Simulation summary

[DFT (PBE)] V3Co (Pm-3n), Mn substituting for Co, 1 in 8: cell parameter a = 4.650 Å, ⟨d_NN⟩ (dopant site, 12-fold coordination) = 2.590 Å, change in average atomic volume = 0.144 %
[r2SCAN+D4] cubic Al4N3P (P-43m, no. 215), neutral N-on-P antisite, supercell size: 64 atoms, reference: pure elements: formation enthalpy = -3.63 eV
[DFT (PBE)] monoclinic HgZn7SeS7 (Pm, no. 6): formation energy = -0.69 eV/atom
[r2SCAN+rVV10] marcasite-type NiSb2(010) surface, 9.4 Å thin film: electronic density of states near the Fermi level (within about 0.2 eV) = 0.509 states/eV per atom
[DFT (PBE)] tetragonal GaAlP2 (P-4m2, no. 115), Cd at the Ga position, substitution level 1/8: cell parameter a = 3.912 Å, unit cell dimension c = 5.526 Å, ⟨d_NN⟩ (dopant site, 4-fold coordination) = 2.536 Å, change in average atomic volume = 1.285 %
[DFT (PBE)] orthorhombic Hf4CN (Cmmm, no. 65): formation energy = -0.97 eV/atom
[DFT (r2SCAN)] hexagonal LiYGa4(11-20) surface (P-6m2, no. 187), 6.5 Å thin film: E_vac − E_F = 4.32 eV
[DFT (PBE)] trigonal SnSi3C2Ge2 (P3m1, no. 156): bulk modulus B_0 = 92 GPa
[RPBE] tetragonal GeSiS4 (I-4, no. 82), Ga at the Ge position, substitution level 1/5 (remark: doubtful: the moment doesn't fit the electron count, so bands are partly filled on this k-mesh): net μ_spin per cell = 0.762 Bohr magnetons, maximum local spin moment = 0.063 Bohr magnetons
[DFT (r2SCAN)] tetragonal Pb2MgSeTe2(110) surface (I4mm, no. 107), 9.4 Å thin film: surface energy σ = 0.24 J m-2
[revTPSS] Y3In2Ga2AlN8 (C222) (remark: doubtful: it includes the strain energy of another functional's geometry): ΔH_mix relative to Y3In4AlN8 (C222) and Y3Ga4AlN8 (C222) = 50.69 meV atom⁻¹
[DFT (PBE)] cubic Tl3NbSe4 (I-43m, no. 217): reciprocal of the direction-averaged inverse hole effective mass = 0.724 mₑ
[PET-OMat-S (machine-learned potential)] LiAgTa2Te6 (C2/m): formation energy = -0.33 eV/atom
[DFT (PBEsol)] α-Mg(0001) surface, 5.2 Å thin film (remark: doubtful): electronic density of states near the Fermi level (within about 0.2 eV) = 0.578 states/eV per atom
[DFT (PBEsol)] Cr2F3Cl3, Co at the Cr position in a sheet, 12.5% Co substitution (remark: doubtful: the result may owe much to the strain of another method's geometry): electron affinity (EA) = 5.88 eV
[DFT (PBE)] orthorhombic NiPdSi (Amm2, no. 38): calculated electronic band gap = 0.00 eV